Cs1 Fr1 H2 Pt1 (P4/nmm, No. 129), superlattice period 4 + 4 by r²SCAN → computed E$_g$ 1.55 eV
ordered InSeTe$_{0.5}$S$_{0.5}$ (Cm, No. 8), superlattice period 1 + 1 by PET-MAD-S 1.6 (machine-learned potential) → formation energy from the elements -0.47 eV/atom
ordered Sc$_3$Si$_{0.5}$Ge$_{0.5}$S$_2$ (Pmmm, No. 47), superlattice period 1 + 1 by SevenNet-0 (machine-learned potential) → formation energy from the elements -1.56 eV/atom
Fe3 Hf2 Mn1 Zr2 (P4/mmm, No. 123), superlattice period 4 + 4 by GGA-PBEsol → ρ$_{calc}$ 10.46 g/cm^3, average nearest-neighbor distance 2.685 Å, a 3.113 Å, lattice parameter c 24.96 Å, average distance from Hf to its 8 nearest neighbors 2.692 Å, average distance from Zr to its 8 nearest neighbors 2.704 Å